Calculated properties

crystal & symmetry & case & functional & surface formation energy [J/m^2] \\
\hline
Mn2B & I4/mcm & (100) surface, 7.5 Å film & PET-OMat-S (machine-learned potential) & 3.60 \\
Na2Li2HfO4 & C2/m & (001) surface, 12.2 Å film & SevenNet-l3i5+D3(BJ) (machine-learned potential) & 0.78 \\